Task: estimate the DFT-r2SCAN result for CaMn4O8 (P2_1/c).
Answer: maximum atomic magnetic moment μ_max 3.15 μB, saturation magnetisation μ_0M_s 0.00 T and energy change from FM to the most stable non-FM ordering -33 meV per magnetic atom